Simulation summary

CdInCl$_3$ (R3m)
functional: r2SCAN+rVV10
cell volume per atom: 28 Å^3/atom

ThMg$_3$C (Cmcm)
functional: PBEsol
cell volume per atom: 21 Å^3/atom